* shandite-type Ni3Sn2S2 (space group R-3m), Ti substituting for Sn (8-fold site), 1 in 8: PBE (remark: doubtful: it includes the strain energy of another functional's geometry) ΔE_sub -0.12 eV
* Sc4InAl2GaN8 (space group P2/m), Zn substituting for Al, 1 in 4: PW91 (remark: doubtful: it includes the strain energy of another functional's geometry) ΔE_sub 3.42 eV
* WSeTe (space group P6₃mc), Mo_W center, -1.5% (0001) epitaxial strain, dopant fraction 1/8: PET-OMat-S+D3(BJ) (machine-learned potential) ΔE_sub -0.51 eV
* Pd₂KO₃ (space group R3̄m), Ba_K center, 1-in-8 replacement: MACE-MPA-0 (machine-learned potential) ΔE_sub -1.84 eV
* NiPtGeSi (space group Pm), Zn_Pt center (next to 2 Ge, 2 Ni, 2 Pt and 4 Si), 1-in-8 replacement: SevenNet-0 (machine-learned potential) ΔE_sub 1.41 eV
* Al₁₂ScMg₁₆ (space group I4̄3m), Sn_Mg center (16-fold site), 1-in-16 replacement: PET-OMAD-S (machine-learned potential) ΔE_sub -0.07 eV
* MnCoLuSi₂ (space group I4̄m2), Ti_Lu center, 1-in-5 replacement: PBE ΔE_sub 1.18 eV
* NbYO₄ (space group P2₁), Sr_Y center, 1-in-4 replacement: PW91 (remark: doubtful: it includes the strain energy of another functional's geometry) ΔE_sub 4.39 eV
* chalcopyrite MgSiAs2 (space group I-42d), S substituting for As, 1 in 16: rSCAN (remark: doubtful: it includes the strain energy of another functional's geometry) ΔE_sub 0.28 eV
* Mg3Zn5O8 (space group Imm2), Bi substituting for Mg (site 2 of 3), 1 in 6: PBE ΔE_sub 5.23 eV
* NiCoSi₄ (space group R3̄m), Ir_Ni center, 1-in-4 replacement: PBEsol ΔE_sub 0.04 eV
* Zn₂SSe (space group Pmn2₁), Br_S center, 1-in-8 replacement: SevenNet-0+D3(BJ) (machine-learned potential) ΔE_sub 0.31 eV